Simulation summary

PET-MAD-S 1.6 (machine-learned potential) gives MgLaPdSi2 in I-4m2 (remark: without LO-TO splitting) a highest zone-center phonon frequency of 386 cm⁻¹.

GGA-PBEsol gives Ti₃Ni₂Si₄ in C2/m, #12 (remark: without LO-TO splitting) a highest zone-center phonon frequency of 490 cm⁻¹.

SevenNet-l3i5 (machine-learned potential) predicts that InAl₄N₂P₃ in R3m, #160 (remark: without LO-TO splitting) has a highest zone-center phonon frequency of 653 cm⁻¹.

PET-OMat-S (machine-learned potential) gives ScPtNiSn in F4̄3m, #216 (remark: without LO-TO splitting) a highest zone-center phonon frequency of 215 cm⁻¹.

GGA-PBEsol predicts that Ni8P in I4/mmm (remark: without LO-TO splitting) has a highest zone-center phonon frequency of 305 cm⁻¹.

GGA-PBEsol predicts that RuCo₂PtAl₄ in R3̄m, #166 (remark: without LO-TO splitting) has a highest zone-center phonon frequency of 351 cm⁻¹.

MACE-MPA-0 (machine-learned potential) predicts that Mn₄AuC₂As in P6̄m2, #187 (remark: without LO-TO splitting) has a highest zone-center phonon frequency of 459 cm⁻¹.

PET-OMAD-S (machine-learned potential) gives CaLaSe₂ in I4₁/amd, #141 (remark: without LO-TO splitting) a highest zone-center phonon frequency of 190 cm⁻¹.

MACE-MPA-0 (machine-learned potential) gives CaSn₂Te₃ in P3̄m1, #164 (remark: without LO-TO splitting) a highest zone-center phonon frequency of 179 cm⁻¹.

MACE-MPA-0 (machine-learned potential) predicts that FePdNi₄ in C2/m, #12 (remark: without LO-TO splitting) has a highest zone-center phonon frequency of 242 cm⁻¹.

PET-OMAD-S (machine-learned potential) predicts that BaAg2In2 in P4/nmm (remark: without LO-TO splitting) has a highest zone-center phonon frequency of 148 cm⁻¹.

MACE-MPA-0 (machine-learned potential) predicts that TiTaFeCo in F4̄3m, #216 (remark: without LO-TO splitting) has a highest zone-center phonon frequency of 234 cm⁻¹.

GGA-PBEsol predicts that Zr4GaPN2 in P-6m2 (remark: without LO-TO splitting) has a highest zone-center phonon frequency of 507 cm⁻¹.

GGA-PBEsol gives SrMnNiAs2 in I-4m2 (remark: without LO-TO splitting) a highest zone-center phonon frequency of 274 cm⁻¹.

PET-OMat-S (machine-learned potential) predicts that La₂Cu₃Al in P6₃/mmc, #194 (remark: without LO-TO splitting) has a highest zone-center phonon frequency of 271 cm⁻¹.

GGA-PBEsol predicts that Mg₂Au₃Ag₃ in Immm, #71 (remark: without LO-TO splitting) has a highest zone-center phonon frequency of 258 cm⁻¹.